Simulation summary

Cu2In2Te3S (space group C2, No. 5) | PET-OMat-S (machine-learned potential) | bulk modulus 47 GPa
SbAuNiSn (space group P3m1, No. 156) | MACE-MPA-0 (machine-learned potential) | bulk modulus 88 GPa
GaAl3P3Sb (space group Pmm2) | GFN1-xTB (tight binding) | bulk modulus 72 GPa
Ga4BiSb3 (space group I4mm, No. 107) | rVV10 | bulk modulus 31 GPa
Ba2Y2O5 (space group Ima2) | DFT-PBEsol | bulk modulus 90 GPa
Ba2AgAu (space group P3m1, No. 156) | DFT-PBEsol | bulk modulus 15 GPa
ordered Na2Se0.75S0.25 (space group Pm-3m, No. 221) | PET-OMAD-S (machine-learned potential) | bulk modulus 26 GPa
Zr2AuAg (space group Cmmm, No. 65) | DFT-PBEsol | bulk modulus 131 GPa
ScPt2Zn2Ga2 (space group R-3m) | PET-MAD-S 1.6 (machine-learned potential) | bulk modulus 113 GPa
ScCdAg2 (space group P4mm, No. 99) | SevenNet-0 (machine-learned potential) (remark: doubtful: it relaxed to a cell whose proportions differ from the given one's by over 8%) | bulk modulus 76 GPa
CuAgGa2Se4 (space group I-4, No. 82) | DFT-PBEsol | bulk modulus 65 GPa
MgLaCo2P2 (space group P-3m1, No. 164) | hybrid DFT (HSE06) | bulk modulus 128 GPa
Ba2GaNbO6 (space group Fm-3m, No. 225) | DFT (r2SCAN) | bulk modulus 170 GPa
LaRuCoB2 (space group I-4m2, No. 119) | hybrid DFT (HSE06) | bulk modulus 130 GPa
Ta3Fe3Ni3Al2Ga (space group Imm2, No. 44) | SevenNet-0 (machine-learned potential) | bulk modulus 198 GPa
TaWIr6 (space group P4/mmm, No. 123) | PET-OMat-S (machine-learned potential) | bulk modulus 316 GPa